Calculated properties

Crystal; Symmetry; Case; Theory; Remark; Result
Cr2SbTe; P-6m2, No. 187; (11-20) surface, film thickness 4.0 Å; HSEsol; -; highest spin moment of any atom 3.735 μ_B
CaFCl; P6_3/mmc, No. 194; -; HSE06@PBE; -; calculated minimum direct band gap 7.162 eV
CuSn3O4; Pmm2; neutral Cu vacancy, 32-atom cell, from the pure elements; PBE; doubtful: it includes the strain energy of another functional's geometry; E_form 0.9 eV
MgTiSnO5; Cmc21; -; LDA; -; average bond length from Sn to its 6 closest atoms 2.054 angstrom